r2SCAN+rVV10 run on clean Ir(111), surface Ir atom (bonded to 9 Ir, and to O of the adsorbate; 0.1 Å above the adsorbate-free surface's top heavy atom; one of 5 alike) beside the adsorbed product of the step RuO4 → RuO3* + O*, coverage 0.98 per nm² (remark: the product may have lower forms) finished: length of the shortest iridium–iridium bond = 2.65 angstrom, upper end of the Ir–Ir bond-length range = 2.76 angstrom, r(Ir_surf–O_ads) = 2.03 angstrom